{"compound": "amorphous N55Si45 at 2.654 g/cm³", "method": "r2SCAN+rVV10", "remark": "a learned potential made the glass", "Young's modulus [GPa]": 213, "mean bond distance [Å]": 1.788, "formation energy per atom [eV atom⁻¹]": -0.954, "pressure (p) [GPa]": -8.7}
{"compound": "GeSiSeS glass (atomic ratio Ge:Si:Se:S = 43:8:24:25)", "method": "r2SCAN with HSE06's shift", "remark": "a learned potential made the glass; this method failed a lab check: Tauc gap, between like materials", "calculated optical band gap Eg from the Tauc plot [eV]": 0.926}
{"compound": "GeSbTeSe glass (atomic ratio Ge:Sb:Te:Se = 15:23:20:42)", "method": "r2SCAN with HSE06's shift", "remark": "a learned potential made the glass", "refractive index at 1550 nm": 3.390}
{"compound": "amorphous Si39Al26B18Ge17 oxide", "method": "r2SCAN with HSE06's shift", "remark": "a learned potential made the glass", "calculated optical band gap Eg from the Tauc plot [eV]": 5.91, "refractive index at 633 nm": 1.502}
{"compound": "Zn–Ge–Hf–Sn–O glass (24.5 at.% Zn, 8.7 at.% Ge, 5.8 at.% Hf, 2.5 at.% Sn and 58.5 at.% O)", "method": "r2SCAN", "remark": "a learned potential made the glass", "static relative permittivity": 13.2}
{"compound": "Zn–W–Sn–O glass (29.6 at.% Zn, 6.2 at.% W, 5.3 at.% Sn and 58.8 at.% O)", "method": "r2SCAN with HSE06's shift", "remark": "a learned potential made the glass", "calculated optical band gap Eg from the Tauc plot [eV]": 3.40, "refractive index at 633 nm": 2.075}
{"compound": "GeTeS glass (atomic ratio Ge:Te:S = 11:39:50)", "method": "r2SCAN+rVV10", "remark": "a learned potential made the glass", "volumetric mass density [g/cm^3]": 4.088, "Young's modulus [GPa]": 18.4, "⟨CN⟩": 2.32, "mean bond distance [Å]": 2.430, "formation energy per atom [eV atom⁻¹]": -0.00892}
{"compound": "non-crystalline FeSiB (atomic ratio Fe:Si:B = 80:6:14)", "method": "r2SCAN", "remark": "a learned potential made the glass", "volumetric mass density [g/cm^3]": 7.229, "⟨CN⟩": 12.3, "mean bond distance [Å]": 2.509, "formation energy per atom [eV atom⁻¹]": 0.00683}
{"compound": "Zn–Mg–Zr–O glass (35.1 at.% Zn, 7.1 at.% Mg, 5.2 at.% Zr and 52.6 at.% O)", "method": "r2SCAN+rVV10", "remark": "a learned potential made the glass", "volumetric mass density [g/cm^3]": 5.143, "Young's modulus [GPa]": 99.4, "average coordination number of the cations": 4.40, "mean bond distance [Å]": 2.004, "formation energy per atom [eV atom⁻¹]": -2.04}
{"compound": "C:H glass (91 at.% C and 9 at.% H, ρ = 2.441 g/cm³)", "method": "r2SCAN+rVV10", "remark": "a learned potential made the glass", "Young's modulus [GPa]": 331, "⟨CN⟩": 3.23, "mean bond distance [Å]": 1.460, "formation energy per atom [eV atom⁻¹]": 0.533, "pressure (p) [GPa]": 3.6}
{"compound": "amorphous Ge37As22Se30S11", "method": "r2SCAN", "remark": "a learned potential made the glass", "static relative permittivity": 15.1}
{"compound": "amorphous Si72P28 oxide", "method": "r2SCAN with HSE06's shift", "remark": "a learned potential made the glass", "calculated optical band gap Eg from the Tauc plot [eV]": 7.75, "refractive index at 633 nm": 1.490}
{"compound": "amorphous Zn67Al33 oxide", "method": "r2SCAN+rVV10", "remark": "a learned potential made the glass", "volumetric mass density [g/cm^3]": 4.514, "Young's modulus [GPa]": 94.7, "average coordination number of the cations": 4.11, "mean bond distance [Å]": 1.907, "formation energy per atom [eV atom⁻¹]": -2.17}
{"compound": "non-crystalline FeCuB (atomic ratio Fe:Cu:B = 61:10:29)", "method": "r2SCAN", "remark": "a learned potential made the glass", "volumetric mass density [g/cm^3]": 7.295, "⟨CN⟩": 11.9, "mean bond distance [Å]": 2.410, "formation energy per atom [eV atom⁻¹]": 0.0289}
{"compound": "amorphous H48C26Si16O10 at 2.254 g/cm³", "method": "r2SCAN with HSE06's shift", "remark": "a learned potential made the glass; this method failed a lab check: refractive index", "refractive index at 633 nm": 1.957}
{"compound": "Zn–W–Ga–O glass (30.5 at.% Zn, 8.2 at.% W, 2.5 at.% Ga and 58.8 at.% O)", "method": "r2SCAN+rVV10", "remark": "a learned potential made the glass", "volumetric mass density [g/cm^3]": 5.855, "Young's modulus [GPa]": 68.6, "average coordination number of the cations": 4.44, "mean bond distance [Å]": 1.942, "formation energy per atom [eV atom⁻¹]": -1.81}